Calculated properties

Na₂PdS₂ in Cmc2₁, #36 by HSEsol => electron band mass 0.63 m₀
NaHF2 in Pnnm by DD-r²SCANH => calculated electronic band gap 14.1 eV